Q: What does DFT-r2SCAN give for an O atom (bonded to 3 Ga; 3.69 Å from the defect) at interstitial H (charge +1; as a hydroxyl; nearest metals Ga at 2.3 Å, In at 2.8 Å, Ga at 3.0 Å, Zn at 3.1 Å and Ga at 3.2 Å) in amorphous indium gallium zinc oxide with an atomic ratio of In:Ga:Zn = 1:4:1 (remark: not checked against measurements; a learned potential made the glass; includes a lasting rearrangement of the glass; without the cell's charged background, about 0.2 eV higher per unit of positive charge; with the core hole its sign may differ)?
A: The initial-state O 1s binding-energy shift (relative to its element's mean in the defect-free film) is 0.60 eV and the initial-state O 1s binding-energy shift (relative to the same atom without the defect) is 0.20 eV.

Task: estimate the DFT-r2SCAN result for an O atom (bonded to 3 Ga; to 2 Ga without the defect; 3.96 Å from the defect) at interstitial H (charge +1; as a hydroxyl; nearest metals Ga at 2.4 Å, Ga at 2.5 Å, Ga at 2.9 Å, In at 3.0 Å and Ga at 3.1 Å) in non-crystalline In-Ga oxide of metal composition In:Ga = 1:5 (remark: not checked against measurements; a learned potential made the glass; includes a lasting rearrangement of the glass; without the cell's charged background, about 0.2 eV higher per unit of positive charge; with the core hole its sign may differ).
Answer: initial-state O 1s binding-energy shift (relative to its element's mean in the defect-free film) 0.36 eV and initial-state O 1s binding-energy shift (relative to the same atom without the defect) 1.02 eV

Q: What does DFT-r2SCAN give for an O atom (bonded to 2 In and 1 Zn; 2.91 Å from the defect) at an O vacancy (charge 0; the missing O was bonded to 3 In; nearest metals In at 1.7 Å, In at 1.9 Å, In at 2.0 Å, In at 3.6 Å and Zn at 3.7 Å) in amorphous indium gallium zinc oxide with an atomic ratio of In:Ga:Zn = 3:1:1 (remark: not checked against measurements; a learned potential made the glass; with the core hole its sign may differ)?
A: The initial-state O 1s binding-energy shift (relative to its element's mean in the defect-free film) is -0.64 eV and the initial-state O 1s binding-energy shift (relative to the same atom without the defect) is 0.06 eV.

Q: What does DFT-r2SCAN give for an O atom (bonded to 3 Ga; 2.76 Å from the defect) at interstitial H (charge -1; as H on metal; nearest metals Ga at 1.8 Å, In at 2.0 Å, In at 2.1 Å, Ga at 3.0 Å and Ga at 3.6 Å) in amorphous In-Ga oxide (In:Ga = 1:2) (remark: not checked against measurements; a learned potential made the glass; usually not the lowest form at this charge; without the cell's charged background, about 0.2 eV higher per unit of positive charge; with the core hole its sign may differ)?
A: The initial-state O 1s binding-energy shift (relative to its element's mean in the defect-free film) is -0.07 eV and the initial-state O 1s binding-energy shift (relative to the same atom without the defect) is -0.08 eV.

Q: What does DFT-r2SCAN give for an O atom (bonded to 2 In and 1 Ga; 3.06 Å from the defect) at an O vacancy with one H 3.5 Å away (charge -1; as H on metal; the missing O was bonded to 3 In and 1 Ga; the metals nearest to the vacant site are In at 1.6 Å, In at 1.8 Å, In at 2.2 Å, Zn at 3.5 Å and Ga at 3.6 Å) in amorphous-phase InGaZnO$_4$ (remark: not checked against measurements; a learned potential made the glass; metals trap two of the electrons, and in HSE06 such forms are almost never as stable as charge +1; without the cell's charged background, about 0.2 eV higher per unit of positive charge; with the core hole its sign may differ)?
A: The initial-state O 1s binding-energy shift (relative to its element's mean in the defect-free film) is -0.27 eV and the initial-state O 1s binding-energy shift (relative to the same atom without the defect) is -0.11 eV.

Q: What does DFT-r2SCAN give for an O atom (bonded to 2 In and 2 Zn; 3.95 Å from the defect) at interstitial H (charge -1; as H on metal; nearest metals Zn at 1.6 Å, In at 1.9 Å, Zn at 2.4 Å, Zn at 2.5 Å and Ga at 2.9 Å) in amorphous indium gallium zinc oxide with an atomic ratio of In:Ga:Zn = 2:1:3 (remark: not checked against measurements; a learned potential made the glass; usually not the lowest form at this charge; without the cell's charged background, about 0.2 eV higher per unit of positive charge; with the core hole its sign may differ)?
A: The initial-state O 1s binding-energy shift (relative to its element's mean in the defect-free film) is 0.03 eV and the initial-state O 1s binding-energy shift (relative to the same atom without the defect) is -0.11 eV.